Formula & Symmetry & Theory & Remark & Lowest q = 0 optical phonon frequency ν_opt (minus sign if imaginary) [1/cm] \\
\hline
Ti5CrN6 & C2/m & r²SCAN & not the ground state; doubtful & 170.4 \\
ordered PdIn0.5Al0.5 & P4/mmm & PET-OMat-S (machine-learned potential) & - & 80.89 \\